Simulation summary

At the r²SCAN+SOC level, the titanium boride Ti3B2 (#127) (cell parameters taken from V3B2) shows a density of states N(E) averaged over approximately E_F ± 0.2 eV of 0.909 states/eV per atom.

At the SOGGA level, intermetallic Cu4Bi (#87) shows a density of states N(E) averaged over approximately E_F ± 0.2 eV of 0.309 states/eV per atom.

According to mTASK, intermetallic Ag2CoSn (#194) (cell parameters taken from Mg2CoSn) has a density of states N(E) averaged over approximately E_F ± 0.2 eV of 0.422 states/eV per atom, a spin polarization ratio near the Fermi energy of -33.64 % and a maximum site-projected spin moment of 1.783 μB.

According to LDA, intermetallic ZnRh2 (#227) (cell parameters taken from MgRh2) (remark: doubtful) has a density of states N(E) averaged over approximately E_F ± 0.2 eV of 1.186 states/eV per atom.

At the r2SCAN level, intermetallic Li3Ga (#225) ((110) in-plane biaxial strain of -2.4%) shows a density of states N(E) averaged over approximately E_F ± 0.2 eV of 0.364 states/eV per atom, an average Fermi velocity of 8.703 10⁵ m/s, a strain energy of 4.013 meV per atom and a mean biaxial stress (tension positive) of -1.829 GPa.

According to PBEsol, Sc2AuIn (P4/mmm) (at 0.5 GPa) has a density of states N(E) averaged over approximately E_F ± 0.2 eV of 0.799 states/eV per atom.

At the AM05+U level, RbMoSeO6 (#149) (+3% strain along [11-20], no Poisson relaxation) shows a density of states N(E) averaged over approximately E_F ± 0.2 eV of 0.193 states/eV per atom.

According to HSE06, intermetallic HfGa2Al (#139) has a density of states N(E) averaged over approximately E_F ± 0.2 eV of 0.237 states/eV per atom, an average Fermi velocity of 8.659 10⁵ m/s, an arithmetic mean of the Voigt and Reuss shear moduli of 85.11 GPa, an E_VRH of 202.7 GPa, an elastic modulus C11 of 198.8 GPa and an elastic modulus C12 of 81.71 GPa.

According to HSE06, ScZrS (P4/nmm) has a density of states N(E) averaged over approximately E_F ± 0.2 eV of 0.453 states/eV per atom.

According to LDA, SnIn2S2Te2 (#160) has a density of states N(E) averaged over approximately E_F ± 0.2 eV of 0.269 states/eV per atom.

At the AM05 level, B31 NiSi (remark: doubtful) shows a density of states N(E) averaged over approximately E_F ± 0.2 eV of 0.248 states/eV per atom.

According to TASK, IrRh5Ni3 (P31m) has a density of states N(E) averaged over approximately E_F ± 0.2 eV of 1.324 states/eV per atom, a spin polarization ratio near the Fermi energy of -13.68 % and a maximum site-projected spin moment of 0.888 μB.

According to LDA (VWN), intermetallic Ta3Ga (#59) has a density of states N(E) averaged over approximately E_F ± 0.2 eV of 0.821 states/eV per atom.

According to PBEsol, AlBNP (#25) ((010) in-plane biaxial strain of -3%, no out-of-plane cell relaxation) has a density of states N(E) averaged over approximately E_F ± 0.2 eV of 0.159 states/eV per atom, an average Fermi velocity of 8.744 10⁵ m/s, a strain energy of 22.62 meV per atom and a mean biaxial stress (tension positive) of -11.57 GPa.

According to WC, the indium gold antimonide In3AuSb4 (#121) has a density of states N(E) averaged over approximately E_F ± 0.2 eV of 0.520 states/eV per atom.

According to HSE06, Au4SrAs2 (R-3m) has a density of states N(E) averaged over approximately E_F ± 0.2 eV of 0.129 states/eV per atom.